DFT results

r²SCAN gives Lu2Mo3O12 in Pbcn a high-frequency relative permittivity of 2.91, an ε_ionic of 4.13, a RI of 1.71, a linear birefringence of 0.025, a R (below E_g) of 0.068 and a high-frequency polarizability α_∞ of 31.5 Å³ per formula unit.